DFT results

1. sigma-5 (310)[001] symmetric tilt grain boundary in fcc Au with F impurity, solute at the most compressed Au site of the GB, 1 atom per 0.54 nm²: DFT (r2SCAN) (remark: this method missed its lab check) E$_{seg}$ relative to a substitutional site in bulk Au (negative if bound) -0.12 eV